[HSE06] Fe2Co in P-3m1, (10-10) surface, 6.9 Å film: net moment = 2.61 μB/atom
[HSE06] rhombohedral PdNiF₆ in No. 148, (112̄0) slab, 4.9 Å slab: net moment = 0.25 μB/atom
[r2SCAN] Rh₃Ni₄, thin film exposing the (001) face, ~12 Å thick ({100} of the parent cubic lattice), outermost Rh replaced by Ir: net moment = 0.81 μB/atom
[WC] monoclinic Ni₂Cu in No. 15, (110) slab, 10.7 Å slab: net moment = 0.34 μB/atom
[N12] Fe₂Co₃Ni₂, thin film exposing the (100) face, ~8 Å thick, indexed on the ordered crystal's axes, outermost Fe replaced by Cu: net moment = 1.20 μB/atom
[rVV10] monoclinic V₂Sn₃S₁₀ in No. 12: net moment = 0.13 μB/atom
[r2SCAN+rVV10] hexagonal MoRu₂Co in No. 187: net moment = 0.54 μB/atom
[r2SCAN] orthorhombic Co₂PtNi₃ in No. 38, (010) slab, 3.9 Å slab: net moment = 1.18 μB/atom